* Cu3AgO2 (space group No. 166): r²SCAN bulk modulus 84 GPa
* Li3Ag (space group No. 225), Ag(Li)^0 center (next to 8 Li), 32-atom cell, Li-rich: SevenNet-l3i5 (machine-learned potential) formation energy 0.41 eV
* Pb2SiGeO6 (space group No. 8): r²SCAN (remark: doubtful: it includes the strain energy of another functional's geometry) energy of mixing from PbGeO3 and PbSiO3 in the Cm structure 75.75 meV/atom
* Pt2Mo-type VNi2 (001), 11.3 Å film: PBE density of states within about 0.2 eV of the Fermi level 1.203 states/eV per atom